The recoil ejection of Si from the surface of bare β-Si3N4(10-10) (primary knock-on atom Si, 0.08 Å deeper than the outermost atom, 3 Si–N bonds to the slab, directed along the normal toward vacuum, 1.32 nm² cell, 0 K) was studied in PBEsol on r2SCAN geometries (remark: not checked against measurements), where its E_removal (neutral Si to infinite separation, unrelaxed) equals 13.89 eV.

The recoil ejection of Hf(NH3) from the surface of aminated monoclinic HfO2(001), with 3.8 bridging NH2 and 3.8 bridging OH per nm², then modified (added HF: 0.9 per nm²) (outward normal recoil direction for the entire Hf(NH₃) unit, held by 5 Hf-O and 1 Hf-F bonds to the surface, Hf 2.72 Å below the uppermost atom, 1.06 nm² slab at 0 K) was studied in PBEsol on r2SCAN geometries (remark: not checked against measurements), where its rigid separation energy of neutral Hf(NH₃) from the surface (no atoms relaxed) equals 24.67 eV.

Within RPBE on r2SCAN geometries, the recoil ejection of Mo from the surface of (110) surface of molybdenum, initially bare, with 4.8 fluorine atoms added per square nanometer (outward normal recoil of Mo (10 Mo-Mo, 2 Mo-F surface bonds, depth 1.37 Å below the top atom), cell area 0.84 nm², 0 K) (remark: the same calculation in r2SCAN missed its lab check on differences between elements' cohesive energies) is found to have an E_removal (neutral Mo to infinite separation, unrelaxed) of 6.56 eV.

The recoil ejection of Cl from the surface of Cl-modified MgO(100) (O → 2 Cl, 0.7 per nm²), initially bare (Cl knocked outward at 0° to the surface normal, no atom higher, 2 Cl-Mg bonds to the substrate, 1.41 nm² supercell at 0 K) was studied in r²SCAN (remark: not checked against measurements), where its E_removal (neutral Cl to infinite separation, unrelaxed) equals 5.38 eV.

Within PBEsol on r2SCAN geometries, the recoil ejection of O from the surface of Ru(0001), with a quarter layer of O in hcp hollows (2×2) (kick 50° from the outward normal at a random open azimuth to the O atom, which has 3 O-Ru bonds to the surface and is outermost, 1.01 nm² cell at 0 K) (remark: the same calculation in r2SCAN missed its lab check on differences between elements' cohesive energies) is found to have an E_removal (neutral O to infinite separation, unrelaxed) of 6.68 eV.

Within PBEsol on r2SCAN geometries, the recoil ejection of Cu from the surface of (111) surface of copper, initially bare, with 6.1 fluorine atoms added per square nanometer (outward normal recoil of Cu (9 Cu-Cu, 1 Cu-F surface bonds, depth 1.44 Å below the top atom), cell area 0.66 nm², 0 K) (remark: the same calculation in r2SCAN missed its lab check on differences between elements' cohesive energies) is found to have an E_removal (neutral Cu to infinite separation, unrelaxed) of 4.75 eV.

Within HSE06 on r2SCAN geometries, the recoil ejection of GeF3 from the surface of pristine Ge(100) in the p(2×2) buckled-dimer reconstruction after an uptake of 15.6 F atoms nm⁻² (recoil group: whole GeF₃, direction: outward normal, surface attachment: 1 Ge-Ge bond, depth of group's Ge below highest atom: 1.12 Å, cell: 1.28 nm², temperature: 0 K) (remark: the same calculation in r2SCAN missed its lab check on differences between elements' cohesive energies) is found to have a rigid separation energy of neutral GeF₃ from the surface (no atoms relaxed) of 2.58 eV.

Within r2SCAN+rVV10 on r2SCAN geometries, the recoil ejection of H from the surface of pristine Si(100) in the p(2×2) buckled-dimer reconstruction after an uptake of 10.2 H atoms nm⁻² (momentum imparted along the outward normal to the topmost atom, H, held to the surface by 1 H-Si bond, 1.18 nm² surface cell at 0 K) (remark: the same calculation in r2SCAN missed its lab check on differences between elements' cohesive energies) is found to have an E_removal (neutral H to infinite separation, unrelaxed) of 3.51 eV.

The recoil ejection of AlF from the surface of AlN(0001) partially F-terminated, 3 F to every 4 top-layer Al (outward normal recoil on the AlF moiety as a whole, bridging ligands shared with neighbours included, surface coordination 3 Al-N/1 F-Al, Al 1.81 Å down from the highest atom, 1.00 nm² surface cell, 0 K) was studied in r²SCAN (remark: not checked against measurements), where its rigid separation energy of neutral AlF from the surface (no atoms relaxed) equals 10.10 eV.

Within RPBE on r2SCAN geometries, the recoil ejection of Cl from the surface of Si0.5Ge0.5(100)-(2×1), with one H on each dimer atom, then modified (added HCl: 2.4 per nm²) (kick along the outward normal to the Cl atom, which has 1 Cl-Si bond to the surface and is outermost, 1.22 nm² cell at 0 K) (remark: not checked against measurements) is found to have an E_removal (neutral Cl to infinite separation, unrelaxed) of 4.14 eV.